DFT results

formula  symmetry  method  result
Y3Zn2Al2Ge4As (1 0 2)  P2/m  DFT-r2SCAN  surface energy 0.88 J/m²
KV4O9  Pc  r2SCAN+U  volume 14.2 Å³ per atom